RbPb₂YF₈ (space group Pmmm, no. 47); r²SCAN shifted to the HSE06 gap + SOC; refractive index at 589 nm (along a) 1.68; refractive index at 589 nm (along b) 1.69; refractive index at 589 nm (along c) 1.70
Cu₂InF₈ (space group I422, no. 97); DFT-r2SCAN; mean Bader charge (Cu) 1.51 e; mean Bader charge (In) 2.25 e; mean Bader charge (F) -0.66 e
BaSrPd₄In₂ (space group P6̄m2, no. 187); DFT-r2SCAN; states at the Fermi level 0.49 per eV per atom
Ba₈EuB₆N₁₂ (space group Pm3̄m, no. 221); DFT-r2SCAN; energy above hull 0.0 meV/atom; cohesive energy 5.42 eV/atom; density 4.89 g/cm³
La₄ScTe₅ (space group R3̄m, no. 166); r²SCAN+rVV10; mean Bader charge (La) 1.48 e; mean Bader charge (Sc) 1.53 e; mean Bader charge (Te) -1.49 e
HfZr₂NbN (space group P4/mmm, no. 123); DFT-r2SCAN; nearest neighbours (Hf–N) 2.20 Å; nearest neighbours (Zr–N) 2.26 Å; nearest neighbours (Zr–Nb) 3.15 Å
Pt₄Cu₅Al (space group P1̄, no. 2); DFT-r2SCAN; states at Fermi level with spin-orbit coupling 0.35 per eV per atom; cohesive energy with spin-orbit coupling 4.72 eV/atom
potassium sodium hexafluorosilicate (space group Pnma, no. 62); DFT-r2SCAN; electron effective mass 0.59 electron masses
K₅V₃Cl₁₂ (space group P6̄2m, no. 189); r²SCAN+U+rVV10; mean Bader basin volume (K) 19.8 Å³; mean Bader basin volume (V) 11.0 Å³; mean Bader basin volume (Cl) 30.2 Å³
C₈H₁₂N₂O₃ (space group P1̄, no. 2); r²SCAN+rVV10; elastic constant (C11) 20.6 GPa; elastic constant (C12) 5.4 GPa; elastic constant (C13) 12.0 GPa; elastic constant (C22) 22.3 GPa; elastic constant (C23) 15.4 GPa; elastic constant (C33) 27.3 GPa
Y₃SbAs₂ (space group P3̄m1, no. 164); r²SCAN+rVV10; mean Bader charge (Y) 1.79 e; mean Bader charge (Sb) -1.68 e; mean Bader charge (As) -1.84 e
Ca₈MgCu₂ (space group C2/m, no. 12); DFT-r2SCAN; reflectance (450 nm) 62 %; reflectance (550 nm) 71 %; reflectance (633 nm) 74 %; reflectance (650 nm) 74 %